DFT results

Compound; Symmetry; System; Method; Remark; Result
FeB-type YNi; -; -; PBE; -; density of states within about 0.2 eV of the Fermi level 0.742 states/eV per atom
diamond-cubic Ge; -; -; LDA; doubtful; density of states within about 0.2 eV of the Fermi level 0.018 states/eV per atom
ordered NiGe0.5Si0.5; P21, monoclinic; -0.5% biaxial strain in the (001) plane; r2SCAN; -; "density of states within about 0.2 eV of the Fermi level 0.336 states/eV per atom; energy relative to the unstrained cell 0.316 meV/atom; mean in-plane stress, positive in tension -0.833 GPa"
L10 MnPd; -; -; PBE; "not the ground state; doubtful"; density of states within about 0.2 eV of the Fermi level 0.414 states/eV per atom
SrAl2Si2; P-3m1; +1% uniaxial strain along [0001]; PBEsol; -; "density of states within about 0.2 eV of the Fermi level 0.146 states/eV per atom; energy relative to the unstrained cell 0.609 meV/atom; uniaxial stress, positive in tension 0.906 GPa"
AuCuSnBi; P3m1; -; rSCAN; -; density of states within about 0.2 eV of the Fermi level 0.424 states/eV per atom
ordered AlW0.5Mo0.5; C2/m, monoclinic; +1% biaxial strain in the (001) plane; rev-vdW-DF2; -; "density of states within about 0.2 eV of the Fermi level 0.515 states/eV per atom; mean Fermi velocity 6.339 10⁵ m/s"
VP2; P6/mmm, hexagonal; -; vdW-DF-cx; -; density of states within about 0.2 eV of the Fermi level 0.898 states/eV per atom
Y2BiO2; I4/mmm, tetragonal; +1.5% biaxial strain in the (001) plane, other dimensions held; PBE; doubtful; density of states within about 0.2 eV of the Fermi level 0.127 states/eV per atom
CuSe; P4/nmm; +1.6% uniaxial strain along [110], other dimensions held; LDA; -; "density of states within about 0.2 eV of the Fermi level 0.687 states/eV per atom; mean Fermi velocity 4.657 10⁵ m/s"
ordered CdS0.5Se0.5; P4/mmm, tetragonal; at 2 GPa; PBEsol; doubtful; density of states within about 0.2 eV of the Fermi level 0.117 states/eV per atom
WNbMo2; P2/m; -; PBEsol; -; "density of states within about 0.2 eV of the Fermi level 0.457 states/eV per atom; mean Fermi velocity 7.576 10⁵ m/s; Drude plasma energy (mean over directions) 7.383 eV; resistivity times mean free path, ρλ (mean over directions) 8.390 10⁻¹⁶ Ω m²"
Fe5Co3Pt2; P4/mmm, tetragonal; -2% biaxial strain in the (001) plane; LDA; -; "density of states within about 0.2 eV of the Fermi level 0.943 states/eV per atom; spin polarisation near the Fermi level -45.11 %; largest spin moment on one atom 2.690 μB"
MoVS3Te; P3m1, trigonal; -; LDA; doubtful: the average over energy may be far from the value at the Fermi level itself, and can even change the other way; "density of states within about 0.2 eV of the Fermi level 0.565 states/eV per atom; spin polarisation near the Fermi level -32.90 %"
CoNiCu2; P3m1, trigonal; -; LDA; -; "density of states within about 0.2 eV of the Fermi level 0.949 states/eV per atom; mean Fermi velocity 3.107 10⁵ m/s; spin polarisation near the Fermi level -64.23 %; largest spin moment on one atom 1.695 μB"
Pt2Zn3; P63/mmc, hexagonal; on the lattice of Pt2Sn3; PBEsol; -; density of states within about 0.2 eV of the Fermi level 0.403 states/eV per atom
C15 Laves phase BaPd2; Fd-3m; +2.4% biaxial strain in the (001) plane, other dimensions held; PBEsol; doubtful; density of states within about 0.2 eV of the Fermi level 0.247 states/eV per atom
HfZrCr3N5; Imm2, orthorhombic; -; rSCAN; -; "density of states within about 0.2 eV of the Fermi level 0.252 states/eV per atom; spin polarisation near the Fermi level 5.03 %; largest spin moment on one atom 2.942 μB"
Nb3Mo3AgAl; Pmm2, orthorhombic; -1.2% uniaxial strain along [010]; LDA; -; density of states within about 0.2 eV of the Fermi level 1.089 states/eV per atom
Mo; Im-3m; -; r2SCAN; -; "density of states within about 0.2 eV of the Fermi level 0.575 states/eV per atom; mean Fermi velocity 8.247 10⁵ m/s"
Fe3Ni4; C2/m, monoclinic; -3% biaxial strain in the (100) plane; WC; -; "density of states within about 0.2 eV of the Fermi level 0.947 states/eV per atom; spin polarisation near the Fermi level -65.65 %; largest spin moment on one atom 2.674 μB"
cubic CoZrF6; Fm-3m, cubic; -; PBEsol; doubtful: the run may have ended in a false, metastable or unconverged electronic or spin state; density of states within about 0.2 eV of the Fermi level 0.929 states/eV per atom
beta-NiZn; Pm-3m; on the lattice of NiMn; PBE; -; "density of states within about 0.2 eV of the Fermi level 0.622 states/eV per atom; mean Fermi velocity 4.382 10⁵ m/s; largest spin moment on one atom 0.000 μB"
SbNbCl8; C2/m; -; PBE+D3(BJ); -; density of states within about 0.2 eV of the Fermi level 0.293 states/eV per atom
K2LiMnF6; Fm-3m; -; PBE; -; "density of states within about 0.2 eV of the Fermi level 0.439 states/eV per atom; spin polarisation near the Fermi level 100 %; largest spin moment on one atom 3.578 μB"
ordered PtGe0.25Si0.75; Pm, monoclinic; +1% biaxial strain in the (010) plane; PBEsol; -; "density of states within about 0.2 eV of the Fermi level 0.239 states/eV per atom; energy relative to the unstrained cell 1.889 meV/atom; mean in-plane stress, positive in tension 2.030 GPa"
CdNi3O4; Pm-3m; +1% uniaxial strain along [111], other dimensions held; PBE; -; density of states within about 0.2 eV of the Fermi level 0.214 states/eV per atom
Mo2N; R-3m, rhombohedral; -2.25% biaxial strain in the (0001) plane; PBEsol; -; "density of states within about 0.2 eV of the Fermi level 0.555 states/eV per atom; mean Fermi velocity 4.148 10⁵ m/s"
Hf3NbN4; R-3m, rhombohedral; -; PBE; -; density of states within about 0.2 eV of the Fermi level 0.341 states/eV per atom
Ag3Cu3Sn2; Pm, monoclinic; +0.8% biaxial strain in the (001) plane; LDA; -; density of states within about 0.2 eV of the Fermi level 0.240 states/eV per atom
IrCu3; Cmmm; -; r2SCAN; -; "density of states within about 0.2 eV of the Fermi level 0.522 states/eV per atom; mean Fermi velocity 5.470 10⁵ m/s"
MnSe; P63/mmc, hexagonal; -; r2SCAN; "not the ground state; doubtful"; "density of states within about 0.2 eV of the Fermi level 0.477 states/eV per atom; mean Fermi velocity 4.811 10⁵ m/s"